Computed values

Task: estimate the transition-state theory on HSE06-D3(BJ)//r²SCAN+rVV10 result for the reaction Ru(chd)(CO)3 → Ru(chd)(CO)2* + CO (Ru(chd)(CO)3 = tricarbonyl(1,3-cyclohexadiene)ruthenium) on model native oxide of Mo: a-MoO$_{3}$, 4.1 OH nm⁻² (1.46 nm² periodic slab, gas held at 10 Pa) (remark: r2SCAN+rVV10 missed its lab check on sticking probabilities; an electron probably moves on adsorption; from a constrained structure, not a true saddle; its electronic state is in doubt; one patch of a glass that a learned potential made; with estimated vibrations).
Answer: log10 of the site-normalised net rate (s⁻¹) at 150 °C, parallel reactions not considered -4.6, log10 of the site-normalised net rate (s⁻¹) at 250 °C, parallel reactions not considered -4.1, log10 of the site-normalised net rate (s⁻¹) at 350 °C, parallel reactions not considered -3.7 and log10 of the site-normalised net rate (s⁻¹) at 450 °C, parallel reactions not considered -3.4